{"compound": "CGeW₂", "space_group": "No. 160", "method": "PBEsol", "remark": "without LO-TO splitting", "maximum zone-center phonon frequency (no LO-TO splitting) [cm⁻¹]": 609}
{"compound": "LaAl2Ge2", "space_group": "P-3m1", "method": "PBEsol", "remark": "without LO-TO splitting", "maximum zone-center phonon frequency (no LO-TO splitting) [cm⁻¹]": 293}
{"compound": "Mo₂O₆TiV", "space_group": "No. 146", "system": "(0001) in-plane biaxial strain of +2.4%", "method": "r²SCAN", "remark": "doubtful: the cells may be in different spin or electronic states, so their differences needn't come from the stated change; without LO-TO splitting", "maximum zone-center phonon frequency (no LO-TO splitting) [cm⁻¹]": 584}
{"compound": "InN₇Sc₆", "space_group": "No. 71", "method": "r²SCAN", "remark": "without LO-TO splitting", "maximum zone-center phonon frequency (no LO-TO splitting) [cm⁻¹]": 657}
{"compound": "LaLuN₂", "space_group": "No. 166", "method": "PBEsol", "remark": "without LO-TO splitting", "maximum zone-center phonon frequency (no LO-TO splitting) [cm⁻¹]": 519}
{"compound": "MgOY₃", "space_group": "No. 47", "method": "HSE06", "remark": "without LO-TO splitting", "maximum zone-center phonon frequency (no LO-TO splitting) [cm⁻¹]": 344}
{"compound": "purple plague (AuAl₂)", "space_group": "No. 225", "method": "HSE06", "remark": "without LO-TO splitting", "maximum zone-center phonon frequency (no LO-TO splitting) [cm⁻¹]": 259}
{"compound": "BaBiNa", "space_group": "No. 216", "method": "vdW-DF-C09", "remark": "without LO-TO splitting", "maximum zone-center phonon frequency (no LO-TO splitting) [cm⁻¹]": 137}
{"compound": "Ir₃MoRu₃Ti", "space_group": "No. 99", "method": "PBEsol", "remark": "without LO-TO splitting", "maximum zone-center phonon frequency (no LO-TO splitting) [cm⁻¹]": 257}
{"compound": "TaW₄", "space_group": "No. 166", "system": "(112̄0) in-plane biaxial strain of +2%", "method": "r²SCAN", "remark": "without LO-TO splitting", "maximum zone-center phonon frequency (no LO-TO splitting) [cm⁻¹]": 202}
{"compound": "Fe₈Ga", "space_group": "No. 139", "method": "r²SCAN", "remark": "without LO-TO splitting", "maximum zone-center phonon frequency (no LO-TO splitting) [cm⁻¹]": 294}
{"compound": "C₄HfNb₂W", "space_group": "No. 47", "method": "PBEsol", "remark": "without LO-TO splitting", "maximum zone-center phonon frequency (no LO-TO splitting) [cm⁻¹]": 671}
{"compound": "AsZr₂", "space_group": "No. 139", "system": "[001] axis strained by +2%, remaining dimensions unchanged", "method": "r²SCAN", "remark": "without LO-TO splitting", "maximum zone-center phonon frequency (no LO-TO splitting) [cm⁻¹]": 284}
{"compound": "Zn4SeTe3", "space_group": "R-3m", "method": "PBEsol", "remark": "without LO-TO splitting", "maximum zone-center phonon frequency (no LO-TO splitting) [cm⁻¹]": 153}
{"compound": "Al₄PtRh₃", "space_group": "No. 123", "method": "MACE-MPA-0 (machine-learned potential)", "remark": "without LO-TO splitting", "maximum zone-center phonon frequency (no LO-TO splitting) [cm⁻¹]": 349}
{"compound": "zinc aluminum selenide", "space_group": "No. 121", "system": "(110) in-plane biaxial strain of +1%", "method": "HSE06", "remark": "without LO-TO splitting", "maximum zone-center phonon frequency (no LO-TO splitting) [cm⁻¹]": 409}